{"formula": "rhombohedral KYTe2", "sg": "R-3m", "xc": "r2SCAN+rVV10", "electron effective mass m* [m0]": 0.50}
{"formula": "Sr2ZnGe2O7 melilite", "xc": "r²SCAN", "electron effective mass m* [m0]": 0.41}
{"formula": "orthorhombic CdZnO2", "sg": "Pna21", "xc": "r²SCAN", "electron effective mass m* [m0]": 0.13}
{"formula": "monoclinic BaBiSe3", "sg": "C2/m", "xc": "r2SCAN+rVV10", "electron effective mass m* [m0]": 0.19}
{"formula": "trigonal rubidium aluminium sulfate", "sg": "P-3m1", "xc": "r²SCAN", "electron effective mass m* [m0]": 0.53}
{"formula": "C12N2F10", "sg": "C2/c", "xc": "r2SCAN+rVV10", "electron effective mass m* [m0]": 2.30}
{"formula": "AuCN", "sg": "P6mm", "xc": "r2SCAN+rVV10", "electron effective mass m* [m0]": 0.20}
{"formula": "monoclinic bismuth(III) sulfate", "sg": "C2/c", "xc": "r²SCAN", "electron effective mass m* [m0]": 1.80}